First-principles data

With HISS, we obtain for MnGaGe (P4/nmm) (remark: doubtful) a volume of 17.8 Å³/atom.
Calculations on Ca₄Au (Pm3̄m) (same cell size and shape as Ca₄Ni) with r2SCAN-L yield a density of states within about 0.2 eV of the Fermi level of 0.925 states/eV per atom.
With DFT (PBEsol), we obtain for B2 ScIr a shear modulus (Hill average) of 50.04 GPa, a Young's modulus (Hill average) of 137.7 GPa, an elastic constant C11 of 210.7 GPa, an elastic constant C12 of 170.9 GPa, an elastic constant C44 of 91.12 GPa and a Poisson's ratio (Hill average) of 0.375.
With HSE06 hybrid DFT, we obtain for In6P4SbAs (Cm) (+1.5% biaxial strain in the (010) plane) a calculated band gap of 0.19 eV.
Calculations on Ba₂O₈IBr₃ (C2) with r2SCAN meta-GGA yield an electron effective mass of 0.73 m_e.
Calculations on ordered Ge₀.₁₂₅Si₀.₈₇₅ (R3m) with r2SCAN meta-GGA (remark: without LO-TO splitting) yield a highest zone-center phonon of 510 cm-1.
With DFT (PBEsol), we obtain for CrLi₈ (I4/mmm) (same cell size and shape as CrAu₈) a lowest optical phonon at the zone centre (negative if imaginary) of 144.6 cm⁻¹.
Calculations on Sn₆STe₅ (P3̄m1) (at 3 GPa) with SG4 yield a lowest optical phonon at the zone centre (negative if imaginary) of 39.26 cm⁻¹.